Compound & Space group & Theory & Electronic band gap at the r2SCAN+SOC level [eV] \\
\hline
triclinic C20 F28 Mg1 N2 & P$\bar{1}$, no. 2 & r2SCAN + spin-orbit coupling & 4.06 \\